Computed values

r2SCAN-D4//ωB97X-D3(BJ) gives the gas-phase dissociative ionization e⁻ + Pt(MeCp) → Pt + MeCp⁺ + 2 e⁻ (remark: not checked against measurements; a ground state's spin is unsure) a thermochemical threshold energy at 0 K of 10.75 eV.
PBE0-D3(BJ)//ωB97X-D3(BJ) predicts that e + RuI(CO)3 → CO + RuI(CO)2+ + 2e (dissociative ionization, gas phase) (remark: not checked against measurements) has a thermochemical threshold energy at 0 K of 9.84 eV.
r2SCAN-D4//ωB97X-D3(BJ) predicts that the gas-phase dissociative ionization e⁻ + ZnMe(dmp) → Zn(dmp)⁺ + CH3 + 2 e⁻ (dmp: 3-dimethylaminopropyl) (remark: not checked against measurements) has a thermochemical threshold energy at 0 K of 8.69 eV.
r2SCAN-D4//ωB97X-D3(BJ) gives the dipolar dissociation (DD) channel e⁻ + BF2I → F⁻ + [BFI]⁺ + e⁻ (gas phase) (remark: not checked against measurements) a thermochemical threshold energy at 0 K of 11.21 eV.
PBE0-D3(BJ)//ωB97X-D3(BJ) gives the gas-phase dissociative ionization e⁻ + TeMe2 → TeMe + CH3⁺ + 2 e⁻ (remark: not checked against measurements) a thermochemical threshold energy at 0 K of 12.19 eV.
r2SCAN-D4//ωB97X-D3(BJ) predicts that the appearance of H⁺ from gaseous SiH2(NiPr2) under electron impact (co-products: SiH(NiPr2) + 2 e⁻) (remark: not checked against measurements) has a thermochemical threshold energy at 0 K of 15.94 eV.
r2SCAN-D4//ωB97X-D3(BJ) predicts that the dipolar dissociation (DD) channel e⁻ + PBr3 → Br⁻ + [PBr2]⁺ + e⁻ (gas phase) (remark: not checked against measurements) has a thermochemical threshold energy at 0 K of 7.71 eV.
CCSD(T)//ωB97X-D3(BJ) predicts that the gas-phase dissociative electron attachment e⁻ + SnMeBr → SnBr + CH3⁻ (remark: not checked against measurements) has a thermochemical threshold energy at 0 K of 2.29 eV.
ωB97M-V//ωB97X-D3(BJ) predicts that the gas-phase dissociative electron attachment e⁻ + SiBr2I2 → SiBrI2 + Br⁻ (remark: not checked against measurements) has a thermochemical threshold energy at 0 K of 0.40 eV.
ωB97M-V//ωB97X-D3(BJ) predicts that electron-impact production of I⁺ from gaseous BeI with neutral Be and 2 free electrons in the final state (remark: not checked against measurements) has a thermochemical threshold energy at 0 K of 12.45 eV.
ωB97M-V//ωB97X-D3(BJ) predicts that dissociative electron ionisation of isolated In(PH3) (products: In, PH3⁺, 2 e⁻) (remark: not checked against measurements) has a thermochemical threshold energy at 0 K of 9.86 eV.
B2GP-PLYP-D3(BJ)//ωB97X-D3(BJ) gives dissociative electron capture by gaseous La(OH)2 to form the La(OH)⁻ anion and neutral OH (remark: not checked against measurements; spin-contaminated) a thermochemical threshold energy at 0 K of 4.82 eV.